Simulation summary

Within MACE-MPA-0 (machine-learned potential), LiCrAsBr (space group P3m1) is found to have a formation energy of -0.56 eV per atom.

zirconium monotelluride (space group P-6m2) was studied in r2SCAN meta-GGA (remark: doubtful: it includes the strain energy of another functional's geometry), where its formation energy equals -1.06 eV per atom.

Ta$_2$NbCrV$_2$C$_4$ (space group Pm) was studied in revTPSS (remark: doubtful), where its formation energy equals -0.49 eV per atom.

Ba$_3$CaF$_8$ (space group Pm-3m) was studied in DFT (PBE), where its formation energy equals -3.85 eV per atom.